Computed values

Within DFT-PBE, Co2Ni2PtSi3 (space group Pm) is found to have a Pt-site bond length averaged over the 8 nearest neighbours of 2.554 angstrom.